Computed values

r²SCAN run on reidite (ZrSiO4) finished: largest principal effective mass of holes = 7.85 m_0, energy separation between the highest and second-highest valence bands at the VBM k-point = 0.00 eV, smallest splitting between the lowest and next conduction bands near the conduction band minimum = 0.00 eV, minimum VB1–VB2 splitting over states near the VBM = 0.00 eV